Calculations on the gas-phase reaction Hf(CH3O)(MeCp)2(CH3) + cyclo[NHSiH2NHSiH2] → Hf(NHSiH2NHSiH2(cyclo[C(CH3)CHCHCHCH]))(CH3O)(MeCp)(CH3) (second reactant: a molecular model of a silazane ring of two Si; surface modeled: silicon nitride) with ωB97X-D3(BJ) (remark: the new group bends back onto the metal, which a surface may not allow) yield a Hirshfeld charge on the Hf in the product of 0.64 e and a Hirshfeld charge on the Si at the reaction site in the product of 0.36 e.